Calculated properties

r2SCAN+rVV10//rev-vdW-DF2 predicts that SiCl2OH on the Mo/Si-terminated (110) surface of tetragonal MoSi2 (remark: the same calculation in rev-vdW-DF2 missed its lab check; some starts fell apart, so it may be short-lived) has a formation energy referenced to gas-phase H2O, SiH4, HCl and H2 of -3.97 eV.
rev-vdW-DF2 gives W(CH3)2(CH) adsorbed on W(110) (remark: this method missed its lab check) a formation energy relative to W(s), CH4(g) and H2(g) of 1.24 eV.
RPBE//rev-vdW-DF2 gives C2H5 adsorbed on Al/Rh-terminated RhAl(110) (remark: the same calculation in rev-vdW-DF2 missed its lab check) a formation energy (reference species: CH4(g), H2(g)) of 1.94 eV.
RPBE//rev-vdW-DF2 gives SiHOCH(CH2N(CH3)2)(CH3) on Ni/Si-terminated NiSi(111) (remark: the same calculation in rev-vdW-DF2 missed its lab check; the surface itself rearranges) a formation energy, gas references CH4, NH3, H2O, SiH4 and H2 of 5.37 eV.
RPBE//rev-vdW-DF2 predicts that CH3O adsorbed on Ir(111) precovered with 13.6 F per nm² (1.03 nm² cell) (remark: the same calculation in rev-vdW-DF2 missed its lab check on clean surfaces) has a formation energy (gas-phase references: CH4, H2O, H2) of 1.87 eV and an adsorption energy difference from the bare surface (positive if weaker) of -0.11 eV.
HISS gives an O vacancy near the interface of Hf0.5Zr0.5O2/SiO2 on Si(001) (1.8 Å into the amorphous Hf0.5Zr0.5O2 from interface 3, the second interface of SiO2 with Hf0.5Zr0.5O2, at a site bonded to 1 Hf + 1 Si, Fermi level at the VBM of Si, against O2 molecules) (remark: one site in one model; not checked against measurements) a ΔHf (q = 0) of 5.72 eV.
optB88-vdW//rev-vdW-DF2 gives CH3C(C)(CH3)NH2 on the (0001) surface of cobalt (remark: the same calculation in rev-vdW-DF2 missed its lab check) a formation energy (gas-phase references: CH4, NH3, H2) of 2.69 eV.
HSE gives F on O's site in amorphous In-Ga-Zn oxide (In:Ga:Zn = 1:1:2) (at an O site originally bonded to Zn at 1.88 Å, Zn at 1.88 Å, In at 2.08 Å, Fermi level at the conduction band minimum, against ½F2 and ½O2) (remark: a learned potential made the glass; not checked against measurements; one site in one model; may include the glass's own relaxation; includes a lasting rearrangement of the glass) a charged-state formation energy (q = -1) of 0.43 eV.
HISS predicts that interstitial oxygen in amorphous indium gallium zinc oxide (In:Ga:Zn = 2:1:1) (where, in charge state 0, a peroxide bond joins an O lying 2.01 Å from Ga and 2.18 Å from In to an O lying 2.20, 2.21 and 2.60 Å from three In atoms, EF at the conduction band bottom, referenced to half the energy of O2) (remark: a learned potential made the glass; not checked against measurements, and a related check on crystals missed; one site in one model) has a charged-state formation energy (q = 0) of 0.98 eV and a charged-state formation energy (q = -2) of -1.11 eV.
rev-vdW-DF2 gives CH3C(O)O on the (111) surface of rhodium (remark: this method missed its lab check) a formation energy (gas-phase references: CH4, H2O, H2) of 1.42 eV.
r2SCAN+rVV10//rev-vdW-DF2 predicts that Ta(CH3C(CH2)(CH3)N) adsorbed on Al-terminated Al3Ta(110) (remark: the same calculation in rev-vdW-DF2 missed its lab check) has a formation energy ΔEf with respect to solid tantalum and gaseous CH4, NH3 and H2 of 4.11 eV.
HSE gives oxygen vacancy near the a-HfO2/a-InGa3Zn2O8 interface (0.9 Å from interface 2 in a-HfO2, coordinated by 2 Hf and 1 Zn, EF at the a-InGa3Zn2O8 VBM, chemical potential referenced to O2 molecules) (remark: one site in one model; not converged with the cell's size; a lower structure may be missing; not checked against measurements) a ΔHf (q = +2) of -1.98 eV.
r²SCAN predicts that low-density amorphous InGaZnO4 (5.53 g/cm³) containing one interstitial O2 molecule (void-adjacent site, q = 0 geometry: triplet O2, no metal bond on one O, d(O–Zn) = 2.28 Å for the other, EF = E_CBM, referenced to gas-phase O2) (remark: a learned potential made the glass; not checked against measurements, and a related check on crystals missed; without dispersion; one site in one model) has a charged-state formation energy (q = 0) of 0.16 eV, a charged-state formation energy (q = -1) of -0.31 eV and a charged-state formation energy (q = -2) of -0.38 eV.
r2SCAN+rVV10//rev-vdW-DF2 gives Si-terminated PtSi(011) slab (axes b < a < c) carrying adsorbed Si2 (remark: the same calculation in rev-vdW-DF2 missed its lab check) a formation energy (reference species: SiH4(g), H2(g)) of -0.03 eV.
RPBE//rev-vdW-DF2 predicts that SiH3SiH2 adsorbed on the Co/Si-terminated CoSi2(110) surface (remark: the same calculation in rev-vdW-DF2 missed its lab check; a bond is so stretched that an adsorbate may be little more than its pieces) has a formation energy (reference species: SiH4(g), H2(g)) of -0.90 eV.
rev-vdW-DF2 predicts that B2 adsorbed at the Ni-terminated (100) face of δ-Ni2Si, with axes b < a < c (remark: this method missed its lab check) has a formation energy (reference species: BH3(g), H2(g)) of -1.07 eV.